Computed values

P42/nmc tetragonal Hf₀.₅Zr₀.₅O₂, La on 6.25% of cation sites, compensating O vacancies on 1.56% of O sites, Hf₁₅Zr₁₅La₂O₆₃ SQS supercell, one configuration, matched to the polar phase's (001) plane at -3% biaxial strain, own lowest-energy orientation by r2SCAN+rVV10 (remark: the tetragonal cell is distorted, and is tetragonal only on average) -> effective coordination number of La 7.1, mean bond length of La 2.404 Å, effective coordination number of Hf 6.4, mean bond length of Hf 2.111 Å, effective coordination number of Zr 6.5, mean bond length of Zr 2.131 Å